- elementary step HCOOH* → COOH* + H* on EtCp-covered Mo(110) (2.3 EtCp nm⁻²), 1.75 nm² cell: r²SCAN+rVV10//rev-vdW-DF2 (remark: the same calculation in rev-vdW-DF2 missed its lab check on clean surfaces' barriers; the barrier may be far too high, as the path may not begin at the reactant's lowest pose; the clean surface's cell may differ in width) transition-state energy relative to that on the clean surface, both referenced to the gas phase 0.16 eV
- reaction Ru(MeCp)2* → Ru(MeCp)* + (MeCp)* on Ru(0001) precovered with 7.5 O per nm², 1.59 nm² cell: rev-vdW-DF2 (remark: this method missed its lab check on clean surfaces' barriers; the clean surface was searched harder than the layer; DFT didn't follow the whole path; the clean surface's value is doubtful) transition-state energy relative to that on the clean surface, both referenced to the gas phase 0.61 eV
- reaction Ir(MeCp)(chd)* → Ir(MeCp)* + chd* on Ir(111) precovered with 5.6 CO per nm², 1.61 nm² cell, chd: 1,3-cyclohexadiene: r²SCAN+rVV10//rev-vdW-DF2 (remark: the same calculation in rev-vdW-DF2 missed its lab check on clean surfaces' barriers; the clean surface's value is doubtful; DFT didn't follow the whole path; it binds differently on the clean surface) transition-state energy relative to that on the clean surface, both referenced to the gas phase -0.54 eV
- dissociation of adsorbed HCOOH into adsorbed CHOH and O on the Rh(111) surface precovered with 1.9 MeCp ligands per nm², 1.57 nm² cell: RPBE//rev-vdW-DF2 (remark: the clean surface's cell may differ in width) transition-state energy relative to that on the clean surface, both referenced to the gas phase 0.07 eV